Simulation summary

AlGaInN3 (space group Cc) was studied in GGA-PBE, where its average electron effective mass equals 0.17 mₑ.